First-principles data

## Pt4 S1 Se7 (Pm), two-dimensional crystal, number of layers: 2
r2SCAN+D3(BJ) results
remark: doubtful
CBM depth below vacuum: 4.77 eV

## C3 Ge1 Si3 Sn1 (Cm), phosphorus on the silicon site (PSi) (next to 4 C), 8.33% P doping
DFT-PBEsol results
electronic DOS in a window of about ±0.4 eV centered on the Fermi energy: 0.141 states/eV per atom

## Br3 Cl1 Na4 (Pm-3m), tellurium on the bromine site (TeBr), 16.7% Te doping
DFT-PBE results
net spin magnetic moment per cell: 1 Bohr magnetons
largest single-site spin moment (m_max): 0.499 Bohr magnetons

## TiAlC2 (titanium aluminum carbide) (R-3m), (10-10) facet, 5.3 Å thick film
DFT-PBE results
surface formation energy: 2.11 J m⁻²

## B2 nickel monoaluminide (Pm-3m), (110) facet, 6.1 Å thick film
revPBE results
remark: doubtful: it includes the strain energy of another functional's geometry
surface formation energy: 1.46 J m⁻²

## TiNbRu4Al2 intermetallic (P4/mmm)
DFT-PBE results
remark: doubtful
electronic DOS in a window of about ±0.4 eV centered on the Fermi energy: 0.451 states/eV per atom

## InSc2GaO6 (indium scandium gallium oxide) (R3)
DFT-PBE results
conduction-band effective mass: 0.44 m₀

## S2 Se1 Te1 V2 (P3m1), neutral vanadium-site vacancy (v_V) (next to 6 S), 36-atom supercell, referenced to the pure elements
PBE+D3(BJ) results
E_form: 4.67 eV

## As2Se3 (C2/m), sheet, 1 layer
PET-OMAD-S+D3(BJ) (machine-learned potential) results
cleaving energy: 0.81 J m⁻²

## Cd1 Se3 Te1 Zn3 (Pmm2)
PBE+D3(BJ) results
computed electronic band gap: 0.80 eV

## ScSe, (110) film, about 12 Å thick, with P for the outermost Se
DFT (LDA) results
electronic DOS in a window of about ±0.2 eV centered on the Fermi energy: 0.619 states/eV per atom

## wurtzite InAs (P63mc)
DFT (LDA) results
unit-cell parameter a: 4.242 Å
unit-cell edge length c: 6.977 Å
density ρ: 5.794 g/cm^3
average nearest-neighbor distance: 2.602 Å
shortest interatomic distance: 2.602 Å
experimental value: a = 4.274 Å (wurtzite); InAs (F-43m): density = 5.655 g/cm³ (single crystal, 293 K)